Computed values

LAK on r²SCAN geometries run on amorphous InGaZnO4 of low density (4.75 g/cm³), Zn atom (bonded to 4 O; 2.96 Å from the defect) at an O vacancy holding one H (charge -1; as H on metal; the missing O was bonded to 2 In and 1 Ga; nearest metals Ga at 1.7 Å, In at 2.6 Å, Ga at 3.2 Å, Zn at 3.3 Å and In at 3.5 Å) (remark: such values missed their lab check; a learned potential made the glass; it may ionize in a larger cell; metals trap two of the electrons, and in HSE06 such forms are almost never as stable as charge +1) finished: ⁶⁷Zn quadrupole coupling C_Q (eQV_zz/h) = 15.8 MHz